crystal & space group & system & functional & remark & Fermi contact term for ⁶⁹Ga [MHz] & Ga-69 dipolar hyperfine constant A_dip (A∥ = A_iso + 2A_dip) [MHz] \\
\hline
wurtzite GaN & P63mc & N on Ga's site, charge -2, spin 1, about C1 symmetry, nucleus: Ga with 4 N at 1.91 to 1.93 Å, 1.91 Å from the atom with the most spin & DD-PBE0 on HSE06 geometries & the state is in doubt; the ground state is unsure; the isotropic part lacks core polarization & 186 & 16.3 \\